## bare, unpassivated (001) surface of the C54 polymorph of TiSi2, surface Ti atom (bonded to 8 Si, and to Cl and Ti of the adsorbate; level with the adsorbate-free surface's top heavy atom; one of 2 alike) beside reacted TiCl4 (split into Cl3Ti (on Si and Ti) and Cl (on Ti)), 0.64 nm⁻² coverage
r2SCAN on r2SCAN+rVV10 geometries results
remark: the thin slab distorts; the surface is metastable, as it has a lower form; other products may be lower
ground-state partial charge on Ti from Bader analysis: 1.32 e
net Bader charge of the core-ionized titanium atom, core-hole charge included: 0.92 e

## Co (space group P6_3/mmc, No. 194), cleavage through a sheet of Ti on Co sites in the (0001) plane, Ti in the uncleaved crystal, Ti areal density 4.78 nm⁻², i.e. 1 per 4 primitive 2D cells, uncharged cell, interlayer spacing 1.98 Å at the cut
DFT (PBEsol) results
Ti Bader charge: 1.22 e
minimum Ti-Co distance: 2.457 angstrom
Ti magnetic moment: 0.48 μB
sheet-normal dilatation: 0.10 angstrom